First-principles data

Q: What does PBEsol + Boltzmann transport with a constant mean free path give for Cd2PdSr (space group Cmcm) (r²SCAN meta-GGA geometry, axes labelled b, c, a from longest to shortest) (remark: not checked against measurements)?
A: The three-axis-averaged transverse orbital Δρ/ρ(0) at Bℓ = 100 T nm (ℓ the mean free path) is 2.8 %, the three-axis-averaged transverse orbital Δρ/ρ(0) at Bℓ = 1000 T nm (ℓ the mean free path) is 63 %, the longitudinal Lorentz-force magnetoresistance Δρ/ρ0 (three-axis mean, B × mean free path = 100 T nm) is 1.2 % and the longitudinal Lorentz-force magnetoresistance Δρ/ρ0 (three-axis mean, B × mean free path = 1000 T nm) is 20 %.

Task: estimate the r2SCAN + Boltzmann transport with a constant mean free path result for BiLa2N (space group P4/nmm) (r2SCAN-relaxed structure) (remark: not checked against measurements; without dispersion, so weakly bound layers or chains may lie too far apart; its Fermi surface is small, so slight doping could change this greatly; it has a gap, or nearly one, in some functional, so may be no metal).
Answer: three-axis-averaged transverse orbital Δρ/ρ(0) at Bℓ = 100 T nm (ℓ the mean free path) 4.5 %, three-axis-averaged transverse orbital Δρ/ρ(0) at Bℓ = 1000 T nm (ℓ the mean free path) 120 %, longitudinal Lorentz-force magnetoresistance Δρ/ρ0 (three-axis mean, B × mean free path = 100 T nm) 0.58 % and longitudinal Lorentz-force magnetoresistance Δρ/ρ0 (three-axis mean, B × mean free path = 1000 T nm) 3.4 %

Task: estimate the HSE06 + Boltzmann transport with a constant mean free path result for LuPd2Si (space group Pnma) (r²SCAN geometry, cell setting with c < b < a) (remark: not checked against measurements).
Answer: three-axis-averaged transverse orbital Δρ/ρ(0) at Bℓ = 100 T nm (ℓ the mean free path) 2.5 %, three-axis-averaged transverse orbital Δρ/ρ(0) at Bℓ = 1000 T nm (ℓ the mean free path) 68 %, longitudinal Lorentz-force magnetoresistance Δρ/ρ0 (three-axis mean, B × mean free path = 100 T nm) 1.3 % and longitudinal Lorentz-force magnetoresistance Δρ/ρ0 (three-axis mean, B × mean free path = 1000 T nm) 22 %

Q: What does PBEsol + Boltzmann transport with a constant mean free path give for CaIn2Ni (space group Cmcm) (r²SCAN meta-GGA geometry, axes labelled b, c, a from longest to shortest) (remark: not checked against measurements)?
A: The three-axis-averaged transverse orbital Δρ/ρ(0) at Bℓ = 100 T nm (ℓ the mean free path) is 2.4 %, the three-axis-averaged transverse orbital Δρ/ρ(0) at Bℓ = 1000 T nm (ℓ the mean free path) is 51 %, the longitudinal Lorentz-force magnetoresistance Δρ/ρ0 (three-axis mean, B × mean free path = 100 T nm) is 0.85 % and the longitudinal Lorentz-force magnetoresistance Δρ/ρ0 (three-axis mean, B × mean free path = 1000 T nm) is 19 %.